First-principles data

Formula & Space group & Case & Method & Result \\
\hline
Ag2AuPt & P-6m2, hexagonal & (11-20) face, 8.4 Å film & DFT (r2SCAN) & mean distance to the nearest neighbour 2.737 Å; distance between the film's outermost nuclei 7.220 Å; shortest distance between two atoms 2.587 Å \\
Al3NbTi2 & P-3m1, trigonal & (11-20) face, 4.5 Å film & DFT-PBEsol & mean distance to the nearest neighbour 2.672 Å; distance between the film's outermost nuclei 2.624 Å; shortest distance between two atoms 2.616 Å \\
HfPt2S6 & R-3 & sheet, 3 layers & HSE06+D3 & mean distance to the nearest neighbour 2.403 Å; height between the outermost atoms 14.63 Å; mean spacing of the layers 5.938 Å \\
N5ScZr4 & - & (110) surface slab, about 10 Å thick ({210} on the underlying cubic axes), with C for the outermost N & DFT-PBEsol & mean distance to the nearest neighbour 2.168 Å; height between the outermost atoms 9.116 Å; distance from a replaced site to the nearest atom of the rest of the film 2.147 Å \\